Al5BO (space group C2, monoclinic) was studied in r²SCAN, where its average distance from B to the nearest atom equals 2.126 Å and its average distance from Al to the nearest atom equals 1.968 Å.